First-principles data

a-HfO2 (6.7 F/nm²), surface Hf atom (bonded to 3 O and 3 F, and to O of the adsorbate; 2.7 Å below the adsorbate-free surface's top heavy atom) beside intact adsorbed iPrOH, coverage 0.84 per nm² by r²SCAN+rVV10 (remark: one small patch, and a learned potential made the glass; the surface is metastable, as it has a lower form; a bond of the surface opens) -> shortest Hf–O bond length 1.97 Å, longest Hf–O bond length 2.04 Å, shortest Hf–F bond length 2.22 Å, longest Hf–F bond length 2.23 Å, d(Hf–O_ads) 2.19 Å